DFT results

With r²SCAN on HSE06 geometries, we obtain for a complex of a vacancy on the gallium sublattice and gallium-site beryllium in monoclinic Ga2O3 (charge -1, spin 1/2, on the Ga site with 4 O at a mean 1.84 Å and the Ga site with 6 O at a mean 2.00 Å, about C1 symmetry, nucleus: O with 1 O at 1.30 Å and 1 Ga at 1.97 Å, 1.3 Å from the atom with the most spin) (remark: this charge is never the stable one; the ground state is unsure; in a test radical the isotropic part was over 25% off the all-electron value) a ¹⁷O A_iso of -62.9 MHz and an axial component of the ¹⁷O hyperfine tensor, (A∥ − A_iso)/2 of -77.4 MHz.
With HSE06, we obtain for F on O's site next to Ge on Al's site in alpha-Al2O3 (R-3c) (charge -1, spin 1/2, about C1 symmetry, nucleus: O with 3 Al at 1.79 to 1.88 Å, 2.65 Å from the atom with the most spin) (remark: this charge is never the stable one) a ¹⁷O A_iso of -37.6 MHz, an axial component of the ¹⁷O hyperfine tensor, (A∥ − A_iso)/2 of -4.87 MHz, a nuclear quadrupole coupling constant of ¹⁷O of 3.04 MHz, an asymmetry parameter η of 0.64, a N↑ − N↓ in the atom's Voronoi cell of 0.044 electrons and a net s-electron spin within the atom's projector augmented-wave sphere of 0.004 electrons.
With PBEsol on HSE06 geometries, we obtain for a complex of a nitrogen interstitial and hafnium-site niobium in monoclinic HfO2 (charge +1, spin 1/2, about C1 symmetry, nucleus: O with 3 Hf at 2.05 to 2.08 Å and 1 O at 2.36 Å, 3.17 Å from the atom with the most spin) (remark: this charge is never the stable one) a ¹⁷O A_iso of -9.53 MHz, an axial component of the ¹⁷O hyperfine tensor, (A∥ − A_iso)/2 of -8.05 MHz, a nuclear quadrupole coupling constant of ¹⁷O of -0.91 MHz and a N↑ − N↓ in the atom's Voronoi cell of 0.048 electrons.
Calculations on Cu on Ge's site in rutile GeO2 (P42/mnm) (charge 0, spin 3/2, about Cs symmetry, nucleus: O with 3 Ge at 1.87 to 1.93 Å, 4.44 Å from the atom with the most spin, mean of 2 alike) with HSE06 yield a ¹⁷O A_iso of -1.00 MHz, an axial component of the ¹⁷O hyperfine tensor, (A∥ − A_iso)/2 of -1.78 MHz, a nuclear quadrupole coupling constant of ¹⁷O of 7.62 MHz, an asymmetry parameter η of 0.06, a N↑ − N↓ in the atom's Voronoi cell of 0.025 electrons and a net s-electron spin within the atom's projector augmented-wave sphere of 0.001 electrons.
With HSE06, we obtain for a complex of a hydrogen interstitial and magnesium-site aluminum in periclase (MgO) (charge +1, spin 1/2, about Cs symmetry, nucleus: O with 1 H at 1.91 Å and 6 Mg at 2.06 to 2.18 Å, 1.91 Å from the atom with the most spin, mean of 2 alike) (remark: this charge is never the stable one) a ¹⁷O A_iso of -89.5 MHz, an axial component of the ¹⁷O hyperfine tensor, (A∥ − A_iso)/2 of -21.3 MHz, a nuclear quadrupole coupling constant of ¹⁷O of -0.64 MHz, an asymmetry parameter η of 0.11, a N↑ − N↓ in the atom's Voronoi cell of 0.126 electrons and a net s-electron spin within the atom's projector augmented-wave sphere of 0.011 electrons.
With HSE06, we obtain for oxygen-site selenium in baddeleyite (ZrO2) (charge +3, spin 1/2, on the O site with 3 Zr at a mean 2.09 Å, about C1 symmetry, nucleus: O with 1 Se at 2.04 Å and 3 Zr at 2.15 to 2.35 Å, 2.04 Å from the atom with the most spin) (remark: this charge is never the stable one) a ¹⁷O A_iso of -24.0 MHz, an axial component of the ¹⁷O hyperfine tensor, (A∥ − A_iso)/2 of -18.5 MHz, a nuclear quadrupole coupling constant of ¹⁷O of -5.12 MHz, an asymmetry parameter η of 0.57, a N↑ − N↓ in the atom's Voronoi cell of 0.109 electrons and a net s-electron spin within the atom's projector augmented-wave sphere of 0.003 electrons.
Calculations on C on O's site next to Ta on Hf's site in HfZrO4 (Pc) (polar orthorhombic phase, Hf and Zr in alternate (001) planes, charge 0, spin 1/2, on the O site with 2 Hf and 1 Zr at a mean 2.11 Å, about C1 symmetry, nucleus: O with 1 Hf at 2.05 Å, 1 Ta at 2.11 Å and 1 Zr at 2.19 Å, 2.69 Å from the atom with the most spin) with r²SCAN on HSE06 geometries (remark: this charge is never the stable one; in a test radical the isotropic part was over 25% off the all-electron value) yield a ¹⁷O A_iso of -12.4 MHz and an axial component of the ¹⁷O hyperfine tensor, (A∥ − A_iso)/2 of -7.18 MHz.
Calculations on an iridium interstitial in alpha-quartz SiO2 (P3_221) (charge 0, spin 1/2, about C1 symmetry, nucleus: O with 2 Si at 1.61 to 1.63 Å, 2.91 Å from the atom with the most spin) with r²SCAN on HSE06 geometries (remark: in a test radical the isotropic part was over 25% off the all-electron value) yield a ¹⁷O A_iso of -7.85 MHz and an axial component of the ¹⁷O hyperfine tensor, (A∥ − A_iso)/2 of -2.57 MHz.